Calculated properties

ZnInAsTe (space group Pmn21), temperature: 300 | r²SCAN+rVV10 | maximum directional lattice thermal conductivity at 300 K from the Boltzmann transport equation with r2SCAN 13.01 W m-1 K-1 | average LTC at 300 K excluding isotope scattering, from r2SCAN Boltzmann transport calculations 11.72 W m-1 K-1 | 4-phonon to total scattering rate ratio for heat-carrying modes (phonon BTE, r2SCAN, 300 K) 14.8 % | phonon mean-free-path at a normalised accumulated thermal conductivity of 0.5 at 300 K (Peierls–Boltzmann equation, r²SCAN) 201.0 nm | lattice contribution to the thermal conductivity along a at 300 K (Boltzmann transport, r2SCAN functional) 13.01 W m-1 K-1 | b-axis κ_l at T = 300 K obtained by solving the BTE with the r²SCAN functional 10.67 W m-1 K-1
MgNiSi2O6 (space group C2/c) | r²SCAN+U, with HSE06's ε∞ | static k value 7.3
Cd3BeS4 (space group I-42m), (1 1 0) slab | r²SCAN+rVV10 | surface energy σ 0.63 J/m²
ZrTi2Ge (space group Cmcm) | PBEsol | rigidity modulus 78 GPa | elastic modulus (E) 194 GPa
Cu2Zn3(PO4)4 (space group P1), non-spin-polarized | r²SCAN+U | enthalpy of formation -1.91 eV per atom
CuGa5S8 (space group P-42m) | Boltzmann equation in r²SCAN | proportion of κ_L due to wave-like phonon tunnelling at 300 K (Boltzmann equation, r2SCAN) 1.54 % | ratio of maximum to minimum directional lattice thermal conductivity at 300 K from the Boltzmann transport equation with the r2SCAN functional 1.44 | worst-direction phonon thermal conductivity k_ph at 300 K (Boltzmann transport, r2SCAN) 7.35 W m-1 K-1 | r2SCAN BTE mode-averaged phonon linewidth normalized by frequency at 300 K 1.05 % | r2SCAN direction-averaged lattice thermal conductivity κ_L at 300 K 9.5 W m-1 K-1
YMg3Ga2 (space group P6/mmm) | r2SCAN | net magnetization 0.00 μB/atom
TiW7 (space group Im-3m), (3 2 1) slab | r2SCAN | surface energy σ 3.71 J/m²
CrAu4 (space group I4/m) | r2SCAN | theoretical density 16.35 g/cc | energy above the convex hull of competing phases -5 meV atom⁻¹ | cohesion energy 3.52 eV per atom | total DOS at the Fermi energy 0.25 per eV per atom
chalcopyrite zinc silicon diphosphide | strained cells' levels (r²SCAN, without spin-orbit coupling) | deformation potential E_def of the valence band 1.6 eV
barium digermanate (BaGe2O5) (space group C2/c) | r²SCANh | calculated E_g 3.89 eV
olivine-type sodium lutetium germanate | r²SCAN0 | calculated E_g 6.72 eV
HfSiO4 (space group I41/amd) | r²SCAN+rVV10 | enthalpy of formation -3.53 eV per atom; vs lab value: formation enthalpy = -3.5422 eV/atom (hafnon (zircon structure), 298 K, drop solution calorimetry)
KGdW2O8 (space group C2/c) | r²SCAN+U | enthalpy of formation -2.70 eV per atom
NiMn2Te4 (space group Fd-3m) | r2SCAN | net magnetization 0.89 μB/atom
sodium trivanadate (NaV3O8) (space group P21/m) | r²SCAN+rVV10 | volume per atom 12.2 Å³ per atom